Calculated properties

At the DFT-PBEsol level, the (112̄) monoclinic V₃B₈ surface (space group C2/m, No. 12) shows a surface energy of 2.65 J/m2.

At the r2SCAN+rVV10 level, the (210) tetragonal ZrBa₃S₅ surface (space group P4/mmm, No. 123) shows a surface energy of 0.61 J/m2.

At the r2SCAN+rVV10 level, the (331̄) monoclinic Be₂CdTe₃ surface (space group Cc, No. 9) shows a surface energy of 0.47 J/m2.

According to DFT-r2SCAN, the (112̄1) trigonal Na₁₂Sr₂CaC₉N₁₈ surface (space group P3̄m1, No. 164) (remark: perhaps lowered by a distortion) has a surface energy of 0.80 J/m2.

At the DFT-r2SCAN level, the (100) monoclinic Ba₂Te₇O₁₆ surface (space group C2, No. 5) shows a surface energy of 0.33 J/m2.

At the DFT-r2SCAN level, the (101) tetragonal V₂BiLaO₈ surface (space group I4̄, No. 82) shows a surface energy of 0.71 J/m2.

At the r2SCAN+rVV10 level, the (101̄6) 4H-GaAs surface (space group P6₃mc, No. 186) shows a surface energy of 0.94 J/m2. When GaAs (F-43m) is measured, the surface energy is 0.76 J/m² (single crystal, (110) face, double cantilever beam).

At the DFT-r2SCAN level, the (111) cubic BeReWTa surface (space group F4̄3m, No. 216) (remark: perhaps lowered by a distortion) shows a surface energy of 2.25 J/m2.

According to DFT-r2SCAN, the (112̄3) rhombohedral ordered Hf₀.₅Zr₂.₅N₄ surface (space group R3̄m, No. 166) has a surface energy of 1.85 J/m2.

According to DFT-r2SCAN, the (103) tetragonal NiNb₂ surface (space group I4/mcm, No. 140) (non-spin-polarized) has a surface energy of 2.75 J/m2.

At the DFT-r2SCAN level, the (111) monoclinic Zn₂Te₃O₈ surface (space group C2/c, No. 15) shows a surface energy of 0.37 J/m2.

According to r2SCAN+rVV10, the (123̄1) hexagonal Bi₃Pb₄ surface (space group P6₃/m, No. 176) has a surface energy of 0.47 J/m2.

According to DFT-PBEsol, the (331) cubic Al₂PtLi surface (space group Fm3̄m, No. 225) has a surface energy of 1.37 J/m2.

At the DFT-r2SCAN level, the (110) surface of ScZr3Ru4 (space group Im-3m) shows a surface energy of 2.38 J/m2.

According to r2SCAN+rVV10, the (001) monoclinic WV₂O₈ surface (space group Cm, No. 8) (remark: may be polar) has a surface energy of 0.44 J/m2.

At the DFT-r2SCAN level, the (111) cubic Lu₂CaO₄ surface (space group Fd3̄m, No. 227) shows a surface energy of 1.69 J/m2.

At the DFT-r2SCAN level, the (105) surface of FeCo2Si6 (space group I4/mmm) shows a surface energy of 1.90 J/m2.

At the DFT-r2SCAN level, the (202̄1) trigonal Ga₂Mn₆VNa₃As₈ surface (space group P3̄m1, No. 164) shows a surface energy of 0.81 J/m2.

According to DFT-PBEsol, the (011̄3) trigonal Al₂Ga₂Li₅ surface (space group P3̄m1, No. 164) has a surface energy of 0.91 J/m2.

At the DFT-r2SCAN level, the (121) orthorhombic FePrOS₂ surface (space group Pbcm, No. 57) (remark: may be polar) shows a surface energy of 0.77 J/m2.

At the r2SCAN+rVV10 level, the (210) surface of YAlSe2S (space group Pnma) (remark: perhaps lowered by a distortion) shows a surface energy of 0.78 J/m2.

According to r2SCAN+rVV10, the (011) orthorhombic FeSeS surface (space group Pbca, No. 61) (non-spin-polarized) has a surface energy of 1.51 J/m2.

At the DFT-r2SCAN level, the (110) monoclinic Be₂Zn₃S₅ surface (space group Cm, No. 8) shows a surface energy of 0.66 J/m2.

According to DFT-r2SCAN, the (10-12) surface of BaCa2PN (space group P63/mmc) (remark: perhaps lowered by a distortion) has a surface energy of 0.76 J/m2.